Calculated properties

Within rSCAN, MgSe₂ (Pa-3) (constrained to the MgTe₂ lattice) (remark: doubtful) is found to have an orientationally averaged effective hole mass (harmonic average) of 0.962 m_0.

InNaSe₂ (R-3m) (constrained to the NaInS₂ lattice) was studied in HSE06@PBE, where its calculated Eg equals 1.8 eV.

Within AM05, SbTlF₆ (R-3) is found to have a mean atomic volume of 21 A^3/atom.

Pb₂ZnMgP₄O₁₆ (C2/m) was studied in PBEsol, where its ΔEf equals -1.9 eV/atom.

Within PBEsol, Rh2O3(II)-type Fe₂O₃ ((100) biaxial strain, ε∥ = -2.25%, ε⊥ = 0) is found to have an electronic density of states near the Fermi level (within about 0.4 eV) of 0.753 states/eV per atom, a degree of spin polarisation around EF of -77.28 % and a highest spin moment of any atom of 0.934 Bohr magnetons. When unstrained Fe2O3 (α, corundum, R-3c) is measured, the ordered moment is 5 μB (for Fe, approximate, neutron diffraction).

Within PBEsol, ZnWS4 (P2/c) is found to have a mean atomic volume of 20 A^3/atom.

Within HSE06, Cu₆Ni (R-3) is found to have a bulk elastic modulus of 139 GPa.

Within HSE06, BiGaInCoLa (P-1) (ordered P-1 structure) (remark: doubtful: it includes the strain energy of another functional's geometry) is found to have a ΔEf of -0.3 eV/atom.

Within r2SCAN, Fe₂Cu₂TeO₆ (C2/m) is found to have a mass density of 5.960 g/cc, a mean distance to the closest neighbouring atom of 2.040 Å, a lattice parameter along the a axis of 5.591 Å, a cell parameter along the b axis of 8.854 Å, a c-axis length of 5.648 Å and an angle β between the conventional lattice vectors a and c of 112.9 degrees.

Within WC, monoclinic AlNbO4 (C2/m) (-0.75% uniaxial strain along [010]) (remark: doubtful) is found to have an average electron effective mass of 1.27 m_0.

Mg₅TeSe₄ (Immm) (ε_biax = +1% in the (100) plane) was studied in r2SCAN, where its mean atomic volume equals 22 A^3/atom.

Pd₆Se (R-3m) (+2% [1-100] uniaxial strain) was studied in r2SCAN, where its lattice parameter along the a axis equals 4.480 Å, its c-axis length equals 19.00 Å, its mass density equals 11.06 g/cc, its mean distance to the closest neighbouring atom equals 2.632 Å, its shortest Pd nearest-neighbour distance equals 2.560 Å and its maximum distance from Pd to its first-shell neighbors equals 3.272 Å.

ZnRh₄Sc₂Ge (R-3m) was studied in PET-OMat-S (machine-learned potential), where its lowest Γ-point phonon frequency excluding acoustic modes (imaginary reported as negative) equals 108.5 cm^-1.

Within TM, Ga₂BaB₂Se₇ (R32) (remark: doubtful) is found to have an orientationally averaged effective hole mass (harmonic average) of 3.163 m_0.

SnCo2SeS2 (C2/m) was studied in AM05, where its electronic density of states near the Fermi level (within about 0.4 eV) equals 0.656 states/eV per atom.

Within SevenNet-l3i5 (machine-learned potential), AgSc₅S₈ (F-43m) is found to have a mean atomic volume of 22 A^3/atom.

Within MACE-MPA-0 (machine-learned potential), Pd₄RhSc₅ (P4/mmm) is found to have a mean atomic volume of 18 A^3/atom.

Within r2SCAN+D3(BJ), MgGeO₃ (P2₁/m) (P = 1 GPa) is found to have an average electron effective mass of 0.38 m_0.

La₃Se₄ (R-3m) was studied in optB88-vdW, where its electronic density of states near the Fermi level (within about 0.2 eV) equals 0.368 states/eV per atom.

Within PBEsol, Sr2CaCoS6 (P21/c) (spins alternating (001) planes) is found to have a total magnetic moment per atom of 0.0 μB per atom.

Within r2SCAN+rVV10, PtSCl₂ (P-1) (ε_biax = -1.2% in the (100) plane) is found to have a calculated Eg of 2.1 eV.

Al₃Ga₅As₈ (R3m) (-0.5% [11-20] uniaxial strain) was studied in r2SCAN, where its c-axis length equals 78.61 Å, its mass density equals 4.697 g/cc, its mean distance to the closest neighbouring atom equals 2.451 Å, its shortest As nearest-neighbour distance equals 2.448 Å, its maximum distance from As to its first-shell neighbors equals 2.459 Å and its mean lateral strain ε_lat equals 0.113 %.

Within SevenNet-l3i5 (machine-learned potential), AuY₈ (P-62m) is found to have a ΔEf of -0.2 eV/atom.

Within HSE06, TiZr₃O₈ (I-42m) (ε_biax = +1.6% in the (001) plane) is found to have a mean atomic volume of 11 A^3/atom.